Simulation summary

- CoSi(001)/Si(001) interface with B substituted for Si, 1.35×10¹⁴ cm⁻²: HSE06 (remark: the contact is strongly strained; an idealized interface; the same calculation in r2SCAN failed its lab check) energy on the substitutional site in the interior of Si relative to the main interface site 0.94 eV, energy for Si-site substitution in the third atomic layer of Si with respect to the main interfacial site 0.49 eV, substitutional impurity energy in the second atomic plane of silicon, referenced to the principal interface site 0.16 eV, relative energy E$_{rel}$ on a lattice site in the 1st atomic plane of Si (main interface site taken as zero) 0.00 eV, relative energy (Si site in bulk-like CoSi vs. main interface site) 1.33 eV